Calculated properties

We ran r2SCAN+U on trigonal NaCeMgBr6 in #163 and found that its dNN(Mg–Br) is 2.69 Å, its dNN(Ce–Br) is 2.92 Å and its dNN(Na–Br) is 3.03 Å.
We ran r²SCAN on orthorhombic Nb3InC in #63 and found that its volume is 16 Å³ per atom.
When tetragonal Zr4NbAu3 in #123 is calculated with r²SCAN, the lightness in the CIE L*a*b* color space is 78, the a* is 1, the b* coordinate in CIELAB colour space is 10 and the CIELAB chroma is 11.
When monoclinic Ba2AlH7 in #15 is calculated with r²SCAN, the electron effective mass at 11° from [101] is 0.83 m_e, the electron effective mass at 19° from [10−1] is 2.0 m_e and the b-axis electron effective mass is 2.9 m_e.
When Pd6AuSn in P4/mmm is calculated with r²SCAN, the plasma frequency is 4.71 eV, the root mean square (RMS) electron velocity on the Fermi surface is 4.49 ×10⁵ m/s, the ρλ is 11.1 ×10⁻¹⁶ Ω m², the plasma frequency along the direction where it is lowest is 4.65 eV, the largest intraband plasma frequency is 4.74 eV and the resistivity–mean free path product along the best axis is 10.5 ×10⁻¹⁶ Ω m².
When tetragonal NiRhP in #129 is calculated with r²SCAN, the resistivity × MFP, worst axis is 34.8 ×10⁻¹⁶ Ω m².
We ran r²SCAN on orthorhombic MoPd in #51 and found that its reflectivity (450 nm) is 59 %, its reflectivity (550 nm) is 61 %, its reflectivity (633 nm) is 61 % and its reflectivity (650 nm) is 62 %.
We ran r2SCAN+U on monoclinic NiNbO4 in #13 and found that its E_form is -2.1 eV/atom.